Calculated properties

Fe5Co5PtNi (Imm2), ε_biax = +1% in the (001) plane, all other strains zero by PBEsol => magnetization M 1.95 μ_B/atom
MnPtTe (R3m), -1.5% [1-100] uniaxial strain, lateral dimensions fixed by HSE06 => magnetization M 0.00 μ_B/atom
Nb3CoFe2 (P4/mmm) by LDA => magnetization M 0.53 μ_B/atom
MnBr2 (P4/nbm) by B3LYP => magnetization M 0.00 μ_B/atom
α-O (C2/m), initial space group C2/c by DD-r2SCANH => magnetization M 1.00 μ_B/atom
Sc2TiInO6 (R3), at 6 GPa by PBEsol => magnetization M 0.10 μ_B/atom
MnPb4S2Te3 (I4mm) by PBEsol => magnetization M 0.50 μ_B/atom
Heusler CeAg2In by OFR2 => magnetization M 0.26 μ_B/atom